DFT results

crystal	space group	system	theory	volume [Å³ per atom]
rhombohedral IrLa	R-3m	-	r2SCAN	30.9
rhombohedral Co3GaMg2	R-3m	biaxially strained by -1% in the (0001) plane	PBEsol	13.3
tetragonal MgNa2Sb2Zn	P-4m2	-	r2SCAN	26.3
rhombohedral Mg7Se2Te5	R3m	-	PBEsol0+SOC	30.8